Crystal, Case, Theory, Remark, Defect charge transition energy (+2/0) above the valence band edge of orthorhombic Hf0.5Zr0.5O2 [eV]
V_O near the orthorhombic Hf0.5Zr0.5O2(100)/amorphous SiO2 interface, "0.6 Å into the amorphous SiO2 from interface 1, at a site bonded to 1 Hf + 1 Si", r2SCAN, one site in one model; includes a wider rearrangement of the stack; not converged with the cell's size; the same calculation in HSE06 missed its lab check, 3.35